Formula & System & Functional & Remark & Result \\
\hline
reaction Ir(acac)(CO)2* → Ir(CH3C(O)CC(CH3)O)(CO)2* + H* on Ir(111) precovered with 7.4 O per nm² & 1.61 nm² cell, acac: acetylacetonate & harmonic transition-state theory on RPBE//rev-vdW-DF2 & may be too fast, as any rise to the separated fragments isn't counted & log10 of the reactive uptake coefficient at 300 °C, excluding site blocking by the layer -28.7 \\
the reaction AlH(CH3)2* → AlH(CH3)* + CH3* on Al-terminated θ-CuAl2(001) precovered with 21.9 Cu per nm² & 1.46 nm² cell & harmonic transition-state theory on r2SCAN+rVV10//rev-vdW-DF2 & the same calculation in rev-vdW-DF2 missed its lab check on clean surfaces' barriers; the layer has a lower arrangement that the search missed; the surface itself rearranges; counts from the reactant's rearranged layer; the top may be too high, as its layer is in a higher form than the reactant's; the layer is metastable & log10 of the reactive uptake coefficient per gas-surface collision at T = 300 °C 0.0 \\
reaction Ru(CH2CHCHCH2)(PhEt)* → Ru(CH2CHCHCH2)* + PhEt* on Ru(0001) precovered with 3.8 NH per nm² & 1.59 nm² cell, PhEt: ethylbenzene & harmonic transition-state theory on rev-vdW-DF2 & this method missed its lab check on clean surfaces' barriers; may be too fast, as any rise to the separated fragments isn't counted & log10 of the reactive uptake coefficient at 300 °C, excluding site blocking by the layer 0.0 \\
reaction Ti(CH3)2Cp2* → Ti(cyclo[CCHCHCHCH])(CH3)2(Cp)* + H* on Si-terminated C54-TiSi2(111) precovered with 17.6 Ti per nm² & 1.82 nm² cell & harmonic transition-state theory on rev-vdW-DF2 & this method missed its lab check on clean surfaces' barriers; the program warned about an electronic state; the barrier may be too low, as DFT didn't follow the whole path; may be too fast, as any rise to the separated fragments isn't counted & log10 of the reactive uptake coefficient per gas-surface collision at T = 300 °C 0.0 \\
elementary step CO$_{2}$* → CO* + O* on CO-precovered Mo(110) (7.1 CO/nm²) & 1.12 nm² cell & harmonic transition-state theory on optB88-vdW//rev-vdW-DF2 & the same calculation in rev-vdW-DF2 missed its lab check on clean surfaces' barriers; any barrier to entering the layer is left out; no saddle, as the path falls straight to the products & log10 of the reactive uptake coefficient at 300 °C, excluding site blocking by the layer 0.0 \\
reaction Rh(acac)3* → Rh(CH3C(O)CHC(CH2)O)(acac)2* + H* on Rh(111) precovered with 7.6 H per nm² & 1.57 nm² cell, acac: acetylacetonate & harmonic transition-state theory on r2SCAN+rVV10//rev-vdW-DF2 & the same calculation in rev-vdW-DF2 missed its lab check on clean surfaces' barriers; any barrier to entering the layer is left out; the slab's lower magnetic state isn't used; may be too fast, as any rise to the separated fragments isn't counted & log10 of the reactive uptake coefficient at 300 °C, excluding site blocking by the layer 0.0 \\
the reaction Si3H8* → SiH3SiH2SiH2* + H* on Si-terminated tetragonal MoSi2(112) precovered with 16.9 Si per nm² & 1.24 nm² cell & harmonic transition-state theory on rev-vdW-DF2 & this method missed its lab check on clean surfaces' barriers; the layer has a lower arrangement that the search missed; the surface itself rearranges; counts from the reactant's rearranged layer & log10 of the reactive uptake coefficient per gas-surface collision at T = 300 °C -3.8 \\
the reaction Ni(CO)4* → Ni(CO)3* + CO* on Al/Ni-terminated NiAl(110) precovered with 4.3 C2H5 per nm² & 0.94 nm² cell & harmonic transition-state theory on RPBE//rev-vdW-DF2 & the layer rearranges into a higher form than its reference, and a lower one may exist; may be too fast, as any rise to the separated fragments isn't counted & log10 of the reactive uptake coefficient at 300 °C, excluding site blocking by the layer -32.1 \\
reaction cyclo[CH2CH2CH2CH2CH2CH2]* → cyclo[CH2CH2CH2CH2CH2CH]* + H* on Al-terminated γ-TiAl(110) & - & harmonic transition-state theory on RPBE//rev-vdW-DF2 & - & log10 of the reactive uptake coefficient per gas-surface collision at T = 300 °C -18.6 \\
formation of Al(CH$_{3}$)$_{2}$* and CH$_{3}$* from Al(CH$_{3}$)$_{3}$* on the Al/Sc-terminated (111) facet of Al$_{3}$Sc already carrying 10.3 Sc adatoms per nm² & 1.16 nm² cell & harmonic transition-state theory on optB88-vdW//rev-vdW-DF2 & the same calculation in rev-vdW-DF2 missed its lab check on clean surfaces' barriers; the barrier may be too high, as the path starts above the reactants' lowest state; may be too fast, as any rise to the separated fragments isn't counted & log10 of the reactive uptake coefficient per gas-surface collision at T = 300 °C 0.0 \\